Calculated properties

Within r2SCAN+rVV10, diethyl sulfide adsorbed on model SiOCH: methylated a-SiO$_2$, 2.8 Si-CH$_3$ nm⁻², 1.4 OH nm⁻² (1.45 nm² surface unit cell) (remark: one patch of a glass that a learned potential made; the slab may have a lower form) is found to have a closest approach of the molecule's S to any surface H atom of 2.20 angstrom and a net Bader charge on the adsorbed molecule of 0.06 e.
Diethyl sulfide adsorbed on a-Si$_3$N$_4$ surface bearing 4.3 NH$_2$ groups and 4.3 NH groups per nm² (1.16 nm² surface unit cell) was studied in r2SCAN+rVV10 (remark: one patch of a glass that a learned potential made; the slab has a lower form), where its closest approach of the molecule's S to any surface H atom equals 2.45 angstrom and its net Bader charge on the adsorbed molecule equals 0.01 e.